Simulation summary

crystal; space group; case; functional; remark; result
clean Ru(0001) surface; -; "reaction RuO4 → RuO3* + O* at a full inhibitor layer of CF3COOH (bound by CF3COOH → C2O2F3* + ½ H2; 6.3 per nm²), surface cell area 1.57 nm²"; r2SCAN+rVV10; the inhibitors move aside, over an unknown barrier; q_Bader of the reacting O atom at the transition state -0.90 e
AlN(10-10), starting from the clean surface, with 2.2 N per nm² each exchanged for 3 F; -; removal of one surface atom as AlF3(g), 0.93 nm² supercell; HSE06//r2SCAN+rVV10; "not checked against measurements; an upper bound"; energy of removal at the most favourable site found, using surface ligands where any are needed 7.29 eV
Si4O5N2 on Si(001); -; "N atom (bonded to 2 Si at 1.63 Å with an angle of 116°; 0.0 Å from the defect's centre; 3.8 Å into the amorphous Si4O5N2 from the interface) at an N dangling bond (backed by two Si) (charge -1; 3.8 Å into the amorphous Si4O5N2 from the interface) in a stack"; r2SCAN ΔSCF on HSE06 geometries; "atoms' shifts narrowly missed their lab check; one small model of the interface"; N 1s BE shift vs. the same atom without the defect -3.47 eV
cubic Si; Fd-3m; As on Si's site at the Lomer edge dislocation, Burgers vector 1/2⟨110⟩, line along ⟨110⟩, glide plane (001), core structure: 5/7 ring, one defect per 15.4 Å of line; r²SCAN; "this method missed its lab check; the crystal between the cell's cores is strongly sheared"; "segregation energy to the dislocation with E_F at VBM + 0.21 eV, sign chosen so that positive means attraction 0.32 eV; segregation energy to the dislocation with E_F at VBM + 0.54 eV, sign chosen so that positive means attraction 0.32 eV"
α-cristobalite SiO2(101) with 4.9 single silanols per nm²; -; "N atom (in a molecule with no bond to the surface; bonded to 2 C and Sn; accepting an H bond from O; one of 3 alike) of intact adsorbed Sn(NMe2)4, coverage 0.61 per nm²"; HSE06 ΔSCF on r2SCAN+rVV10 geometries; not checked against measurements; N 1s BE shift vs. N bonded to 2 C and Sn in Sn(NMe2)4(g) 1.21 eV
the gas-phase abstraction Ta((CH3)3CN)(N(CH3)2)3 + H → Ta(CH3C(CH2)(CH3)N)(N(CH3)2)3 + H2; -; -; transition-state theory with Eckart tunneling on ωB97M-V//ωB97X-D3(BJ); not checked against measurements; "log10 of the per-collision reaction probability at 100 °C in the high-pressure limit -7.1; log10 of the per-collision reaction probability at 200 °C in the high-pressure limit -6.0; log10 of the per-collision reaction probability at 300 °C in the high-pressure limit -5.3; log10 of the per-collision reaction probability at 400 °C in the high-pressure limit -4.7"
Cu2O(100) surface bearing 5.6 bridging OH groups per nm², representing the native oxide of copper; -; "reaction [C6H6N]* + MoCl5 → Cl* + [C6H6N]MoCl4 at a full inhibitor layer of aniline (bound by aniline + OH* → C6H6N* + H2O; 4.2 per nm²), less one molecule per cell,, surface cell area 1.43 nm²"; rev-vdW-DF2//r2SCAN+rVV10; "not checked against measurements; a structure isn't fully relaxed; from a constrained structure, not a true saddle; the adsorbed precursor is ionized, so this holds only at about one per cell"; E_a from the adsorbed state 1.62 eV
the reaction CH3CC* → CH2CC* + H* on Si-terminated CoSi2(111); -; -; rev-vdW-DF2; this method missed its lab check; E_TS − E_IS, with the adsorbed reactant as initial state 1.53 eV
gaseous MoCp(NO); -; name: (cyclopentadienyl)(nitrosyl)molybdenum; ωB97M-V//ωB97X-D3(BJ); "not checked against measurements; spin-contaminated"; anion VDE 1.60 eV
reaction Zr(N(CH3)2)3* → Zr(N(CH3)2)2* + N(CH3)2* on Si-terminated ZrSi2(021) (axes c < a < b); -; -; harmonic transition-state theory on RPBE//rev-vdW-DF2; -; "log₁₀ of the forward rate constant k_f (s⁻¹) at 200 °C 11.4; log₁₀ of the forward rate constant k_f (s⁻¹) at 300 °C 11.6; log₁₀ of the forward rate constant k_f (s⁻¹) at 400 °C 11.8; log10(k_rev/s⁻¹) at 300 °C, per site at unit coverages 6.5"
silicon dangling bond with two Si neighbors and one O neighbor, near the interface of a HfO2/SiO2 bilayer on Si(001); -; 0.5 Å into the Si from interface 4, the lower (001) face of Si against SiO2, total charge +1, reaction: Si-H + H on an anion → bare Si + H2; HISS; "one path at one site in one model; the reactants have a lower arrangement; the same calculation in HSE06 missed its lab check"; E(initial) w.r.t. isolated neutral DB + gas-phase H2 + hole at E_VBM(Si) -0.89 eV
CHCHCHC(ads) → CHCHC(ads) + CH(ads) on mixed-terminated (Co/Si) CoSi(100); -; -; harmonic transition-state theory on optB88-vdW//rev-vdW-DF2; the same calculation in rev-vdW-DF2 missed its lab check on barriers; "log₁₀ of the forward rate constant k_f (s⁻¹) at 200 °C -1.3; log₁₀ of the forward rate constant k_f (s⁻¹) at 300 °C 1.3; log₁₀ of the forward rate constant k_f (s⁻¹) at 400 °C 3.2; log10(k_rev/s⁻¹) at 300 °C, per site at unit coverages 5.9"
zincite (ZnO); -; point defect H_i, charge +1, C3v symmetry, local vibrational mode: the highest of 3, mainly a stretch of O-H; r²SCAN; -; "Δω_harm (H→D at the defect) -1008.6 cm⁻¹; harmonic isotopic frequency ratio ω_H/ω_D (D substituted for the H atom of the defect) 1.375; harmonic isotopic shift on replacing ¹⁶O with ¹⁸O at a site 0.97 Å from the defect's H -11.6 cm⁻¹"
a-InGaZnO4 obtained at a quenching rate of 3 K ps⁻¹; -; "O atom (bonded to 1 In and 2 Ga; 3.89 Å from the defect) at an O vacancy (charge 0; the missing O was bonded to 1 In, 1 Ga and 1 Zn; nearest metals In at 1.7 Å, Zn at 2.0 Å, Ga at 2.1 Å, Zn at 2.8 Å and Ga at 3.1 Å)"; LAK on r2SCAN geometries; "such values missed their lab check; a learned potential made the glass; it may ionize in a larger cell"; C_Q(¹⁷O) 3.47 MHz
the reaction SiCl3CH3* → CH3* + SiCl3* on Mo(110); -; -; r2SCAN+rVV10//rev-vdW-DF2; not checked against measurements; Δ_rE for separately adsorbed species -1.71 eV
α-Al2O3; -; point defect C_Al, charge 0, spin 1/2, about C3 symmetry, nucleus: Al with 6 O at 1.83 to 1.97 Å, 2.95 Å from the atom with the most spin, mean of 3 alike; HSE; the isotropic part lacks core polarization; "smallest-magnitude principal value of the ²⁷Al hyperfine tensor 4.80 MHz; intermediate-magnitude principal value of the ²⁷Al hyperfine tensor 5.22 MHz; largest-magnitude principal component of A(²⁷Al) 7.93 MHz"
rearranged fluorinated monoclinic ZrO2(-111) with surface F, after 2-for-1 replacement of oxygen by fluorine (1.5 O replaced per nm²); -; reaction O(surface) + F2(g) → 2 F(surface) + 1/2 O2(g), 1.33 nm² supercell; HSE06//r2SCAN+rVV10; "not checked against measurements; a rebuilt layer, which a real surface needn't reach"; integral reaction energy at this coverage, averaged from zero coverage -4.47 eV
fluorine substituting for oxygen in amorphous indium gallium zinc oxide (In:Ga:Zn = 3:1:2); -; in place of an O atom that was bonded to two Zn (1.96, 2.05 Å) and two In (2.11, 2.31 Å); DD-PBE0; "a learned potential made the glass; not checked against measurements; one site in one model"; (+1/-1) defect level below the bottom of the conduction band -0.61 eV
tetragonal (P42/nmc) HfO2 with La on 12.5% of the cation sites and compensating vacancies on 3.12% of the O sites, with the dopants clustered on neighbouring sites; -; Hf28La4O62 supercell, zero stress; r2SCAN+rVV10; "not checked against measurements; the tetragonal cell is distorted, and is tetragonal only on average"; "Hill bulk modulus, B_H 218 GPa; shear modulus (Voigt–Reuss–Hill average) 83 GPa"
Si3N4; -; recoiling N atom, β-Si3N4 structure, on a threefold axis, bonded to 3 Si, 182-atom cell at 0 K, kicked along [-0.81 1 -0.19 -0.42], 18° from pointing at a bonded neighbour, on a line that passes 0.6 Å from the Si atom 1.6 Å ahead, one trajectory after a recoil of 32.6 eV; PBEsol on r2SCAN geometries; not checked against measurements; total formation energy of the relaxed residual defects 8.90 eV
the reaction AlH(Cp)* → AlH* + (Cp)* on Al-terminated RuAl(100); -; -; r2SCAN+rVV10//rev-vdW-DF2; this method puts whole depositions too far uphill; Δ_rE for separately adsorbed species 0.25 eV
third intermediate in the aqueous cleavage of the Si-O bond of Si(OSiH3)2(NH2)-OSiH3 (a cluster model of silicon oxynitride) by HF with H3O⁺; -; "3 further explicit waters, etchant at 1 mol/L, its parts already together, associative path; at this point: adduct"; B3LYP-D4/C-PCM; -; "Si–O distance to the leaving group 1.904 angstrom; Si–F bond distance (new bond) 1.679 angstrom; bond angle between the newly attached and departing groups 85 deg"
monoclinic HfO2; -; point defect F_i; DD-RSH-CAM; -; nearest-neighbour distance d_NN of F (neighbour: Hf), charge -1 2.11 angstrom
P replacing Al at the coincidence heterointerface of NiAl(110) and the Si-terminated (111) face of 3C-SiC; -; most stable site, solute coverage 1 atom per 1.16 nm², 10:14 coincidence cell, 10.9° rotation, SiC strained 1.4% and -0.6%; r²SCAN; an idealized interface, with no sites tried inside the SiC; "r_min(P–Ni) measured from the solute 2.30 angstrom; r_min(P–Si) measured from the solute 2.35 angstrom; r_min(P–Al) measured from the solute 2.87 angstrom; Bader charge of the phosphorus solute -0.91 e; Hirshfeld magnetic moment of the P solute 0.00 μ_B; Voronoi atomic volume of segregated P 12.6 Å^3"
Al(CH3)Cl* → Al(CH3)* + Cl* on the Al-terminated Al3Ta(110) surface; -; -; harmonic transition-state theory on RPBE//rev-vdW-DF2; -; "log₁₀ of the forward rate constant k_f (s⁻¹) at 200 °C 9.2; log₁₀ of the forward rate constant k_f (s⁻¹) at 300 °C 9.9; log₁₀ of the forward rate constant k_f (s⁻¹) at 400 °C 10.3; log10(k_rev/s⁻¹) at 300 °C, per site at unit coverages 12.7"
an extra F atom in amorphous Ru50Ta50; -; in one cell, at the highest saddle of the easiest endless path, with nearby atoms Ta 2.09, Ta 2.18, Ta 2.18, Ru 2.20 Å away; r²SCAN; "a learned potential made the glass; no mode is imaginary here, as the unstable one also moves the host"; "lowest of the three F vibrational frequencies with host atoms fixed 224 cm⁻¹; vibrational wavenumber of F in the frozen host (intermediate of three modes) 337 cm⁻¹; F vibrational frequency (frozen host, highest of three modes) 468 cm⁻¹"
a-WO3 surface (4.1 OH nm⁻²) representing the native oxide of tungsten; -; reaction HfCp2Cl2 → Hf(C5H5)2Cl* + Cl* (HfCp2Cl2 = dichlorobis(cyclopentadienyl)hafnium), surface cell area 1.46 nm²; r2SCAN+rVV10; one patch of a glass that a learned potential made; "q_Bader of the reacting W atom at the transition state 3.03 e; q_Bader of the reacting O atom at the transition state -1.08 e; q_Bader of the reacting Hf atom at the transition state 2.30 e; q_Bader of the reacting Cl atom at the transition state -0.64 e"
AlHCl(ads) → AlCl(ads) + H(ads) on NiAl(110) with mixed Al/Ni termination; -; -; rev-vdW-DF2; -; "Al-H bond length in the transition state (breaking bond) 2.44 angstrom; TS imaginary mode frequency with a frozen slab (absolute value) 319 cm⁻¹; net Bader charge of the adsorbate at the transition state 0.37 e; E_ZPE(TS) − E_ZPE(IS) -0.05 eV"
the gas-phase reaction Li(acac) → Li + acac; -; acac: acetylacetonato; a collision-limit estimate on r2SCAN-D4//PBE0-D3(BJ); not checked against measurements; "log10 k_∞ (s⁻¹), upper bound, 200 °C -34.3; log10 k_∞ (s⁻¹), upper bound, 300 °C -25.3; log10 k_∞ (s⁻¹), upper bound, 400 °C -18.9"
H3O⁺-mediated Si–O bond hydrolysis in Si(OH)F2–OSi(OH)3 (SiO2 cluster model) in aqueous solution; -; extra explicit waters: 3, etchant: 1 M, mechanism: associative; PBE0-D3(BJ)/SMD//B3LYP-D4; "this method missed its lab check; probably too high, as the hydronium must stay beside the bond"; "Int3 adduct free energy vs. free reactants (25 °C) 59.3 kJ/mol; G_rel of the 4th TS (Si–O bond-breaking step, 25 °C, separated reactants as reference) 69.7 kJ/mol; relative free energy of the product complex (PC) at 25 °C, with the sum of the isolated reactants set to zero 37.0 kJ/mol"
bare Rh(111); -; "surface Rh atom (bonded to 9 Rh, and to Mo of the adsorbate; 0.1 Å below the adsorbate-free surface's top heavy atom) beside the adsorbed product of the step MoCl5 → MoCl4* + Cl*, coverage 1.01 per nm²"; r2SCAN+rVV10; the product may have lower forms; "Rh-Rh bond length (min) 2.58 angstrom; maximum Rh–Rh bond length 2.74 angstrom; rhodium–molybdenum bond distance to the adsorbate 2.30 angstrom"
the gas-phase dissociative ionization e⁻ + SnH3Ph → SnH3 + Ph⁺ + 2 e⁻; -; -; PBE0-D3(BJ)//ωB97X-D3(BJ); not checked against measurements; reaction threshold energy from thermochemistry at 0 K 11.44 eV